Computed values

Task: estimate the SevenNet-0 (machine-learned potential) result for HfZrCN(11-20) (space group R3m) (6.5 Å thick film).
Answer: surface energy 2.52 J/m²

Task: estimate the SevenNet-0 (machine-learned potential) result for SrCaPt2Cd(010) (space group Imm2) (8.8 Å thick film).
Answer: surface energy 0.73 J/m²